First-principles data

formula	space group	case	functional	remark	result
alpha-Al$_{2}$O$_{3}$	R-3c	point defect N$_{O}$, q = 0, point group C2	HSE06 at r²SCAN's lattice	-	interatomic distance d_N–Al from the defect N, averaged over 2 adjacent Al atoms 1.890 Å
HN(CH$_{3}$)$_{2}$/Mo(111)	-	-	rev-vdW-DF2	-	shortest N–Mo bond length between adsorbate and surface 2.30 Å; intra-adsorbate C–N bond length 1.48 Å
amorphous HfO$_{2}$ with 6.7 OH groups/nm²	-	C atom (bonded to 2 H, O and C) of intact adsorbed SiMe3(OEt), at a coverage of 0.84/nm²	HSE06 ΔSCF on r²SCAN+rVV10 geometries	not checked against measurements; one small patch, and a learned potential made the glass	core-level C 1s binding-energy shift (relative to C bonded to 2 H, O and C in gaseous SiMe3(OEt)) -0.89 eV
gaseous TiCl3(NH2)	-	name: amidotrichlorotitanium	CCSD(T)//ωB97X-D3(BJ)	not checked against measurements; a large triples correction	vertical electron detachment energy of the anion 2.56 eV
amorphous ZrO2	-	one He atom, at one cell's bottleneck, in a ring of 3 Zr and 3 O atoms, centred 1.29 Å from the nearest atom of the undisturbed glass, closest contact He to O 1.98 Å	rev-vdW-DF2 on r²SCAN+rVV10 geometries	not checked against measurements; a learned potential made the glass; bonds of the glass change	overall permeation barrier along the optimal minimum-energy path (MEP) through the glass, referenced to the isolated gas species 2.32 eV; E$_{a}$ for diffusion (highest transition state on the easiest route through the glass vs. the most stable site) 2.12 eV
O_i defect in amorphous In-Ga-Zn oxide, cation ratio In:Ga:Zn = 3:1:1	-	at a site where it rests at charge 0 as a peroxide ion, with O bonded to Zn at 2.01 Å, Zn at 2.01 Å, Zn at 2.09 Å, and O bonded to Zn at 1.95 Å, In at 2.42 Å, Zn at 2.46 Å	hybrid DFT (HSE06)	a learned potential made the glass; not checked against measurements, and a related check on crystals missed; a single hole may be bound too weakly; one site in one model	E$_{CBM}$ - E(-1/0) 0.33 eV; E$_{CBM}$ - E(-2/-1) 1.20 eV; E(-1/0) - E$_{VBM}$ 2.06 eV; E(-2/-1) - E$_{VBM}$ 1.18 eV
gas-phase reaction RuCp2 + Si(OH)3(Si(OH)3) → Ru(Si(OH)3)Cp + Si(OH)3(cyclo[CHCHCHCHCH])	-	second reactant: a molecular model of an oxygen vacancy, which is an Si-Si bond; surface modeled: silica	transition-state theory with Eckart tunneling on r²SCAN-D4//ωB97X-D3(BJ)	not checked against measurements; in ωB97M-V at 300 °C it's limited by the products' separation, so only an upper bound; the new group bends back onto the metal, which a surface may not allow	log10 of the high-pressure-limit rate constant (cm³ molecule⁻¹ s⁻¹) at 100 °C -45.8; log10 of the high-pressure-limit rate constant (cm³ molecule⁻¹ s⁻¹) at 200 °C -37.7; log10 of the high-pressure-limit rate constant (cm³ molecule⁻¹ s⁻¹) at 300 °C -32.4; log10 of the high-pressure-limit rate constant (cm³ molecule⁻¹ s⁻¹) at 400 °C -28.7
bixbyite Y$_{2}$O$_{3}$	-	point defect As$_{Y}$, substitutional site 8a, coordination number 6 with O ligands, mean bond length at the site 2.28 Å	r²SCAN with HSE06 band edges	the host's gap may be too narrow	E(0/+2) - E$_{VBM}$ 2.48 eV; E$_{CBM}$ - E(0/+2) 3.17 eV; E(-2/0) - E$_{VBM}$ 4.38 eV; E$_{CBM}$ - E(-2/0) 1.28 eV